With r²SCAN + a Boltzmann size-effect model, we obtain for SrAu5 [P6/mmm] (J ∥ [11-20] on (0001), single crystal, Fuchs-Sondheimer-type diffuse surfaces with p = 0) (remark: not checked against measurements; its bulk resistivity comes from a calculation that missed its lab check) an electrical resistivity at T = 295 K for a square cross-section interconnect line with 5 nm width of 54.1 μΩ·cm, an electrical resistivity at T = 295 K for a square cross-section interconnect line with 10 nm width of 38.8 μΩ·cm and an electrical resistivity at T = 295 K for a square cross-section interconnect line with 20 nm width of 30.7 μΩ·cm.
With HSE06 on r²SCAN geometries, we obtain for an O atom (bonded to 1 In, 1 Ga and 2 Zn; 3.18 Å from the defect) at an O vacancy (charge 0; the missing O was bonded to 2 In and 2 Zn; nearest metals In at 1.4 Å, Zn at 1.8 Å, Zn at 2.6 Å, In at 2.6 Å and Zn at 3.1 Å) in non-crystalline In–Ga–Zn oxide with [In]:[Ga]:[Zn] = 5:1:3 (remark: such values missed their lab check; a learned potential made the glass) a ¹⁷O C_Q of 2.67 MHz.
Calculations on the reaction O-H* + HfCp(OMe)3 → O-Hf(C5H5)(OMe)2* + MeOH (HfCp(OMe)3 = (cyclopentadienyl)trimethoxohafnium) at a full inhibitor layer of (dimethylamino)trimethylsilane (bound by SiMe3(NMe2) + H* → SiC3H9* + C2H7N; 2.8 per nm²), less one molecule per cell, on amorphous SiO2 with 4.1 OH per nm² (1.45 nm² cell, gas at 10 Pa) with transition-state theory on HSE06-D3(BJ)//r²SCAN+rVV10 (remark: not checked against measurements; one patch of a glass that a learned potential made; the slab has a lower form; with estimated vibrations) yield an activation energy for reaction out of the adsorbed state from the Arrhenius equation at 250 °C of 0.10 eV, a lg(k/s⁻¹) for the reaction starting from the adsorbed state, 250 °C of 8.3, a log10(k_−1/s⁻¹) for the reverse step at 250 °C of 7.7, an E_a,des of the gaseous product at 250 °C (Arrhenius) of 0.44 eV, a log10 of the first-order rate constant for desorption of the gaseous product in s⁻¹ at 250 °C of 12.6 and a log10 of the fraction of impinging molecules that react at 250 °C of -3.8.
Calculations on a C dopant on a La site in A-La2O3 (ground-state structure at each charge state q) with DD-r²SCAN (remark: the same atoms are lower as another defect; not checked against measurements) yield a (+1/−3) charge transition level above the VBM of 4.50 eV, a pressure dependence of the (+1/-3) level above E_V, d(E_T − E_V)/dP of 31 meV/GPa and a pressure coefficient of E_C − ε(+1/-3) of -28 meV/GPa.
Calculations on an O atom (bonded to 2 In and 1 Ga; 2.13 Å from the defect) at interstitial H (charge +1; as a hydroxyl; nearest metals In at 2.6 Å, In at 2.6 Å, In at 2.7 Å, Ga at 2.8 Å and Ga at 2.8 Å) in low-density a-InGaZnO4 (ρ = 5.53 g/cm³) with LAK on r²SCAN geometries (remark: such values missed their lab check; a learned potential made the glass; includes a lasting rearrangement of the glass) yield a ¹⁷O C_Q of 5.07 MHz.
With r²SCAN on r²SCAN+rVV10 geometries, we obtain for a surface N atom (bonded to 6 Ti; 2.3 Å below the surface's top heavy atom; one of 12 alike) of TiN(111) with a complete O monolayer at the would-be N positions and 1/3 ML of H bound to O (remark: an idealized termination) an initial-state Bader charge of N (no core hole) of -1.80 e and a net Bader charge of the core-ionized nitrogen atom, core-hole charge included of -1.51 e.
With CCSD(T)//ωB97X-D3(BJ), we obtain for dissociative electron ionisation of isolated AlCl(NH3) (products: AlCl, NH3⁺, 2 e⁻) (remark: not checked against measurements) a reaction threshold energy from thermochemistry at 0 K of 10.57 eV.
With rev-vdW-DF2, we obtain for the band of the scissor of NH2 bonded to Si (6 modes per cell) at the reacting site before the step N-MoF5* + NH3 → N-MoF4(NH2)* + HF (earlier: MoF6 binds at N-H and loses F as HF; one surface proton had also moved) on β-Si3N4(0001) covered with NH2 (6.0 nm⁻²) and NH (6.0 nm⁻²) (slab model with a cell area of 1.5 nm²) (remark: such values missed their lab check in r2SCAN+rVV10) an intensity-weighted band centre (harmonic) of 1501 cm^-1.
Calculations on one H2O molecule in amorphous Si:H at 10 at.% H concentration (cell composition H12Si108) (closest guest–host pair H···H at 1.57 Å, in one cell's bottleneck centred 0.65 Å from the nearest atom of the glass without the guest) with transition-state theory on r²SCAN+rVV10 (remark: not checked against measurements; a learned potential made the glass; for the intact gas, which may also react with the glass; what the saddle joins is unconfirmed; uncertain by an order of magnitude or more; a real film may be far more permeable) yield a base-10 logarithm of the gas permeability of that cell in mol/(m·s·Pa) at 200 °C in the dilute limit of -30.7 and a base-10 logarithm of the gas permeability of that cell in mol/(m·s·Pa) at 400 °C in the dilute limit of -26.3.
Calculations on the gas-phase dissociative electron attachment e⁻ + Rh(hfac)(cod) → Rh(cod)⁻ + hfac (cod: 1,5-cyclooctadiene, hfac: hexafluoroacetylacetonato) with PBE0-D3(BJ)//ωB97X-D3(BJ) (remark: not checked against measurements; a ground state's spin is unsure) yield a reaction threshold energy from thermochemistry at 0 K of 4.67 eV.
Calculations on interstitial H in amorphous Ga-Zn oxide (Ga:Zn = 1:2) (mean over sites) with HISS (remark: a learned potential made the glass; not checked against measurements; some of its traps are shallow in r2SCAN, and may ionise in a larger cell) yield a (+1/−1) charge transition level below the CBM of -0.05 eV and a depth of the ε(+1/-1) transition level below the CBM, after any downhill hop at each charge of -0.03 eV.
Calculations on an In atom (neighbours O at 2.13, 2.18, 2.19 and 2.41 Å; H at 1.77 Å; nearest metal Zn at 3.23 Å; 1.77 Å from the defect) at an O vacancy holding one H (charge -1; as H on metal; the missing O was bonded to 2 In and 1 Ga; nearest metals In at 2.0 Å, In at 2.3 Å, Ga at 2.4 Å, Ga at 3.0 Å and Zn at 3.5 Å) in non-crystalline In–Ga–Zn oxide with [In]:[Ga]:[Zn] = 3:1:2 with LAK on r²SCAN geometries (remark: such values missed their lab check, which had only other elements; a learned potential made the glass; metals trap two of the electrons, and in HSE06 such forms are almost never as stable as charge +1; the sign means little, as η is near 1) yield a ¹¹⁵In quadrupolar coupling constant C_Q of 204 MHz and an electric-field-gradient (EFG) asymmetry η of 0.96.
Calculations on a free pair of neutral tellurium and rhenium atoms (lowest-lying state found, rV(r)/(Z_1Z_2) in atomic units) with scalar-relativistic r²SCAN (remark: not checked against measurements; lacks spin-orbit coupling, which matters here) yield an interatomic screening function at 1.8 Å separation of 0.000235, an interatomic screening function at 2 Å separation of 2.28e-05, an interatomic screening function at 2.2 Å separation of -8.82e-05 and an interatomic screening function at 2.4 Å separation of -0.000132.
With BEEF-vdW on rev-vdW-DF2 geometries, we obtain for an ordered monolayer of the amine C6H7N (R-NH2 → RNH2*, R = phenyl) on bare Ru(0001) substrate (coverage 4.54 molecules nm⁻², 2 per surface cell) (remark: not checked against measurements; not every molecule is bonded to the surface) a monolayer formation energy per molecule from the uncoated substrate and the vapor (negative values favorable) of -0.66 eV.
With HSE06 ΔSCF, we obtain for a Si atom (bonded to 1 H at 1.44 Å and 3 O at 1.61 to 1.64 Å; bonded to the added H; 1.5 Å into the amorphous SiO2 from the interface) at interstitial H (charge -1; 1.3 Å into the amorphous SiO2 from the interface) in a stack of layer of (001)-oriented m-HfO2 with an amorphous SiO2 underlayer (remark: atoms' shifts narrowly missed their lab check; one small model of the interface; the frozen core made Si's shifts 12% too large in test molecules) a Si 2p chemical shift from the average binding energy in the bulk-like region of the amorphous SiO2 in the absence of the defect of -1.89 eV.
With RPBE//rev-vdW-DF2, we obtain for the reaction star-C4* → CCC* + C* on Al-terminated θ-CuAl2(001) (star-C4: three bare carbon atoms around a fourth) (remark: not checked against measurements; the surface itself rearranges) a ΔE of reaction with adsorbates at infinite separation of -1.34 eV.
Calculations on a full inhibitor layer of (dimethylamino)trimethylsilane (bound by SiMe3(NMe2) + H* → SiC3H9* + C2H7N) on amorphous HfO2 surface bearing 6.7 OH groups per nm² (surface cell area 1.19 nm², 2.5 molecules nm⁻²) with r²SCAN+rVV10 (remark: this method missed its lab check on layers' densities and losses; one patch of a glass that a learned potential made; sensitive to the site) yield a mean energy of reaction per molecule of -0.93 eV and a reaction energy of putting back the most weakly held molecule of -0.77 eV.
Calculations on gaseous WSF4 (name: tetrafluorosulfidotungsten) with ωB97M-V without VV10//ωB97X-D3(BJ) (remark: not checked against measurements) yield an electronic contribution to the mean static polarizability of 9.04 Å^3.
With harmonic transition-state theory on rev-vdW-DF2, we obtain for the reaction HfI* → Hf* + I* on Si-terminated HfSi(210) (axes b < c < a) (remark: this method missed its lab check on barriers) a log10 of the forward rate coefficient in s⁻¹ at 200 °C of 2.8, a log10 of the forward rate coefficient in s⁻¹ at 300 °C of 4.7, a log10 of the forward rate coefficient in s⁻¹ at 400 °C of 6.0 and a log10 of the backward rate constant in site⁻¹ s⁻¹ at 300 °C and unit coverages of 13.1.
Calculations on the reaction O-H* + MoO2Cl2 → O-MoO2Cl* + HCl at a full inhibitor layer of ethanol (bound by EtOH + OH* → C2H5O* + H2O; 5.4 per nm²), less one molecule per cell, on amorphous Al2O3 surface bearing 7.2 OH groups per nm² (1.11 nm² periodic slab model) with optB88-vdW//r²SCAN+rVV10 (remark: not checked against measurements; one patch of a glass that a learned potential made; the slab has a lower form) yield a ΔE_TS (vs. separated reactants) of -0.38 eV, a barrier height measured from the adsorbed state of 0.65 eV, a reaction energy to the adsorbed products, relative to the separated reactants of -0.43 eV and a reaction energy from the separated reactants to the separated products of -0.36 eV.
Calculations on thermal ALD of Ir on Ir(111) using Ir(acac)3 and Si2H6 (doses: 10 Pa for 2 s then 100 Pa for 10 s, with 5 s purges, acac: acetylacetonate) with a mean-field microkinetic model on rev-vdW-DF2 (worse than guessing on published processes) (remark: this model missed its lab check; the model has no sink for the precursor's carbon, so any that stays limits growth; no growth of Ir, with solid SiC favoured; that may be false, as this functional puts deposition too far uphill) yield a net Ir loading per cycle at T = 100 °C of 0.00 atoms/nm², a net Ir loading per cycle at T = 200 °C of 0.00 atoms/nm², a net Ir loading per cycle at T = 300 °C of 0.00 atoms/nm² and a net Ir loading per cycle at T = 400 °C of 0.00 atoms/nm².
Calculations on Ta–O bond cleavage in TaO(OH)2-OTaO(OH)2 (Ta2O5 cluster model) by HF2⁻ and NH4⁺ in aqueous solution (microsolvated by 3 additional H2O, c(preassociated etchant) = 1 mol/L, entering ligand first adds to the metal center) with B3LYP-D4/C-PCM (remark: this method missed its lab check; rough, as its top isn't a saddle; the metal has fewer neighbors than in many solids, so may react far more easily than its film; the metal may hold too few waters; ωB97M-V's barriers on metals are below measured ones; forms with a further bridge, which can be much lower, were left out) yield a rise in G at 25 °C evaluated between the same two points as the ωB97M-V barrier of 57.9 kJ/mol.
With GGA-PBEsol, we obtain for a (100) superlattice of anatase TiO2 and SiO2 (1 and 1 cation planes in turn, stress-free, space group P21/m, the ideal anatase cell's axes) (remark: the same calculation in r2SCAN+rVV10 missed its lab check) a frequency of the soft mode polarized along a of 415 cm^-1, a b-axis soft-mode frequency of 407 cm^-1, a soft-mode frequency along the c axis of 494 cm^-1, a relative weight of the soft mode in the phonon part of the permittivity (E ∥ a) of 0.48, a soft-mode dielectric strength normalised to the sum over all polar phonons (E ∥ b) of 0.22 and a relative contribution of the soft mode to the lattice dielectric constant along c of 0.75.
Calculations on the wet-etch reaction in which liquid water breaks the Si-Si bond of silicon modeled as a Si(OH)F2-SiH3 cluster (microsolvated by 3 additional waters, in pure water, associative channel) with ωB97M-V/SMD//B3LYP-D4 (remark: this method missed its lab check) yield a complexation free energy at 25 °C (reactant complex minus separated reactants) of 14.5 kJ/mol, a free energy of activation from the separated reactants to the first transition state at 25 °C (Si–O bond formation with 2 hydrogen transfers) of 54.8 kJ/mol, a free energy of the adduct intermediate relative to the isolated reactants at 25 °C of 33.4 kJ/mol, a ΔG‡ of TS2 for Si–Si scission with 3 H transfers at 25 °C, measured from the separated reactants of 93.3 kJ/mol and a Gibbs free energy of the product complex relative to the separated reactants at 25 °C of -106.1 kJ/mol.
With B3LYP-D4/C-PCM, we obtain for the second intermediate in the aqueous cleavage of the Si-O bond of Si(NH2)(OH)2-OSiH3 (a cluster model of silicon oxynitride) by H3PO4 (3 further explicit waters, etchant at 1 mol/L, associative path; at this point: adduct) a Si-O bond distance (bond to the leaving group) of 1.870 Å.
With vdW-DF2, we obtain for SiH4 on an initially clean (110) surface of IrO2 (molecular adsorption, coverage 0.83 nm⁻²) (remark: the thin slab distorts; at best metastable, as a reacted form is lower in r2SCAN+rVV10) a d_min(H_ads-Ir_surf) of 1.75 Å.
With r²SCAN+rVV10, we obtain for an adsorbed Mo monomer on two Mo monolayers grown pseudomorphically on W(110) (remark: this method missed its lab check on metal adatoms; the added element's arrangement is assumed) an E_ads (vs. isolated atom, negative = bound) of -4.788 eV.
Calculations on an N dangling bond (backed by three Ga) near the interface of SiO2 on the polar faces of Al0.25Ga0.75N (1.1 Å into the Al0.25Ga0.75N from interface 2, the N face, (000-1), of Al0.25Ga0.75N against SiO2, Fermi level at the VBM of Al0.25Ga0.75N, against H2 molecules) with r2SCAN meta-GGA (remark: one site in one model; not checked against measurements) yield a formation energy in charge state 0, referenced to the H-passivated site of 2.23 eV and a formation energy in charge state -1, referenced to the H-passivated site of 3.72 eV.
Calculations on the jump of one host Si atom into a neighboring Si vacancy in WSi2 [I4/mmm] (2.63 Å jump with fractional vector -0.5, -0.5, -0.17) with LAK + a wind-force scattering model (remark: the same calculation in r2SCAN missed its lab check; the scattering model may not suit this case; the calculated sign isn't robust; its sign is often wrong in transition metals) yield an electron-wind parameter K = ρZ_wind for I ∥ jump vector, counted negative when the wind drives the atom along the electron flow of -6 μΩ·cm.
With r2SCAN meta-GGA, we obtain for Mo substituting for Ru at the Σ5 (310)[001] symmetric tilt grain boundary in CsCl-type RuAl (substituting on the most compressed Ru site, one solute atom per 0.84 nm²) (remark: not checked against measurements) a ΔE_seg from a substitutional site in bulk RuAl (negative = attractive) of 0.59 eV.
Calculations on an As dopant on a N site in c-BN (neutral defects at 1e20 cm⁻³) with r²SCAN + T-matrix and Boltzmann transport (remark: this method missed its lab check) yield a lattice thermal conductivity at room temperature with a boundary scattering length of 20 nm of 54.8 W/m-K, a lattice thermal conductivity at room temperature with a boundary scattering length of 100 nm of 128 W/m-K and a lattice thermal conductivity at room temperature with a boundary scattering length of 1000 nm of 215 W/m-K.
With ωB97M-V//ωB97X-D3(BJ), we obtain for the gas-phase reaction Al(CH3CH(CH3)O)(CH3)2 + HOSiH2OSiH2OH → Al(OSiH2OSiH2OH)(CH3)2 + CH3CH(CH3)OH (second reactant: a molecular model of a pair of neighbouring silanols; surface modeled: silica) (remark: not checked against measurements; the new group bends back onto the metal, which a surface may not allow) a ΔH_r(T = 298 K) of -81.8 kJ/mol, a Gibbs free energy of reaction at 100 °C and 1 bar of -67.9 kJ/mol, a Gibbs free energy of reaction at 200 °C and 1 bar of -65.5 kJ/mol, a Gibbs free energy of reaction at 300 °C and 1 bar of -63.3 kJ/mol and a Gibbs free energy of reaction at 400 °C and 1 bar of -61.4 kJ/mol.